{"compound": "the reaction BC* → B* + C* on Si-terminated C54-TiSi2(111)", "method": "harmonic transition-state theory on optB88-vdW//rev-vdW-DF2", "remark": "the same calculation in rev-vdW-DF2 missed its lab check on barriers; the surface itself rearranges; the saddle has no imaginary mode on a rigid slab", "log₁₀(k_−1/s⁻¹), reverse step, per site with θ = 1 for each reacting adsorbate, T = 300 °C": 1.7}
{"compound": "amorphous In-Ga-Zn oxide (In:Ga:Zn = 4:2:3)", "system": "O atom (neighbours Ga at 1.90 Å (which has 5 O), Ga at 1.93 Å (5 O), Zn at 1.95 Å (4 O), In at 2.28 Å (6 O)), defect-free, quenched sample 1, 1 eV broadening, energy scale calibrated to ZnO's measured peak", "method": "r²SCAN with half a core hole", "remark": "such values missed their lab check; a learned potential made the glass", "O K-edge XANES onset energy at σ = 0.25 Mb [eV]": 532.88, "absorption-weighted mean photon energy ⟨E⟩ at the O K edge from 528 to 548 eV [eV]": 539.19, "oxygen K-edge absorption peak energy (1st of 2 peaks) [eV]": 534.9, "O K-edge absorption peak energy (2nd of 2 peaks) [eV]": 539.1}
{"compound": "rock salt Al0.83Sc0.17N with compensating vacancies on 4.17% of the cation sites and compensating vacancies on 4.17% of the N sites", "system": "cell and ions relaxed to zero stress, single Al38Sc8N46 SQS cell", "method": "PBEsol", "remark": "the same calculation in r2SCAN+rVV10 missed its lab check", "relative energy with respect to the wurtzite phase [meV per formula unit]": 37.4}
{"compound": "Mg-doped wurtzite ZnO with Mg on 75% of cation sites", "system": "cell and ions relaxed to zero stress, single Mg36Zn12O48 SQS cell", "method": "r2SCAN", "remark": "the same calculation in r2SCAN+rVV10 missed its lab check", "ε∞ (E ⊥ c)": 3.06, "high-frequency relative permittivity ε∞ along c": 3.14}
{"compound": "low-density amorphous InGaZnO4 (5.24 g/cm³)", "system": "O atom (bonded to 2 In and 2 Zn; 3.72 Å from the defect) at interstitial H (charge +1; as a hydroxyl; nearest metals Ga at 2.4 Å, Zn at 2.5 Å, In at 2.9 Å, Zn at 2.9 Å and Zn at 3.0 Å)", "method": "r2SCAN", "remark": "not checked against measurements; a learned potential made the glass; includes a lasting rearrangement of the glass; without the cell's charged background, about 0.2 eV higher per unit of positive charge; with the core hole its sign may differ", "initial-state ΔBE(O 1s) vs. the O mean in the defect-free film [eV]": 0.42, "initial-state oxygen 1s core-electron binding energy minus that of the same atom without the defect [eV]": 0.15}
{"compound": "bare TiN(100) surface", "system": "MoF6 adsorbed on a full inhibitor layer of butanethiol (bound by BuSH → C4H9S* + ½ H2; 5.6 per nm²), 1.78 nm² surface unit cell", "method": "transition-state theory on r²SCAN+rVV10", "remark": "not checked against measurements; its electronic state is in doubt; the adsorbed precursor is ionized, so this holds only at about one per cell; the reference layer relaxed to a lower form; with estimated vibrations", "Arrhenius activation energy of molecular desorption at 400 °C [eV]": 0.77, "log10 of the pre-exponential factor for molecular desorption in s⁻¹ at 400 °C": 15.3, "250 °C rate constant for desorption as the intact molecule, as log10(k/s⁻¹)": 7.9, "400 °C rate constant for desorption as the intact molecule, as log10(k/s⁻¹)": 9.6, "550 °C rate constant for desorption as the intact molecule, as log10(k/s⁻¹)": 10.6}
{"compound": "gaseous Fe(NO)", "system": "name: nitrosyliron", "method": "ωB97X-D3(BJ)", "remark": "a ground state's spin is unsure", "zero-point energy EZP [eV]": 0.164}
{"compound": "single Ta-for-Co substitution 2.1 Å under the mixed Al–Co termination of CoAl(110)", "method": "rev-vdW-DF2", "height h of Ta above the top atoms of the bare surface [Å]": -1.67, "Ta off-centering distance [Å]": 0.47, "closest tantalum–cobalt contact distance [Å]": 2.38, "closest tantalum–aluminum contact distance [Å]": 2.64, "q_Bader(Ta) [e]": 0.13, "largest shift in a host atom's position [Å]": 0.56}
{"compound": "bare Rh(111) surface", "system": "C atom (bonded to O and 2 C, and to Rh of the surface; C-O 1.36 Å, C-C 1.47 to 1.51 Å, C-surface Rh 2.16 Å) of intact adsorbed acetylacetone (enol), surface concentration Γ = 1.01 nm⁻²", "method": "r²SCAN on r²SCAN+rVV10 geometries", "Bader effective charge of carbon in the ground state [e]": 0.56, "final-state Bader charge of C, including the core-hole charge [e]": -0.49, "Bader electron gain ΔN of the adsorbate in response to core ionization (overestimates the transferred charge)": 0.92}
{"compound": "Si dangling bond back-bonded to two Si and one O near the interface of the HfO2/SiO2/Si(001) stack", "system": "0.6 Å into the Si from interface 1, the upper (001) face of Si against SiO2, total charge 0, reaction: Si-H + H′2 → Si-H′ + HH′", "method": "HSE06", "remark": "one path at one site in one model; more than one step, with one saddle converged; this method missed its lab check", "transition-state energy relative to the isolated neutral passivated site and gas-phase H2 [eV]": 2.37}
{"compound": "Hf in place of one Ti atom 4.0 Å below the Al-terminated Al3Ti(110) surface", "method": "rev-vdW-DF2", "remark": "this method missed its lab check on pure metals; run without spin, though it may be magnetic", "substitution energy of Hf for Ti relative to bulk Hf and bulk Ti [eV]": 0.12}
{"compound": "isolated Se⁰–Pb⁰ atom pair", "system": "CM-frame energies, classical scattering off the repulsive wall of the lowest electronic state found", "method": "scalar-relativistic r²SCAN", "remark": "not checked against measurements", "σm at 100 eV [Å²]": 5.15, "σm at 300 eV [Å²]": 3.34, "σm at 1000 eV [Å²]": 1.92, "σm at 3000 eV [Å²]": 1.05}